Simulation summary

CsCdCoH6 (P312) by DFT-HSE06 => calculated E_gap 3.5 eV